Within r2SCAN+DMFT at 600 K, paramagnetic, CoMnN2 [R-3m] is found to have an instantaneous on-site magnetic moment m_inst (DMFT) of 3.331 μB, a DMFT persistent local moment of 3.10 μB and a charge gap of the paramagnetic DMFT solution of 0.0 eV.

GaRuO4 [P2_1/c] was studied in PBEsol+DMFT at 600 K, paramagnetic, where its instantaneous on-site magnetic moment m_inst (DMFT) equals 2.591 μB, its DMFT persistent local moment equals 2.24 μB and its charge gap of the paramagnetic DMFT solution equals 0.3 eV.

Zn3CrN4 [Pmn21] was studied in r2SCAN+DMFT at 600 K, paramagnetic, where its instantaneous on-site magnetic moment m_inst (DMFT) equals 1.735 μB, its DMFT persistent local moment equals 0.00 μB and its charge gap of the paramagnetic DMFT solution equals 1.5 eV.